Simulation summary

PtSrSiN (P4/nmm) by DFT-r2SCAN => net moment 0.00 μB per atom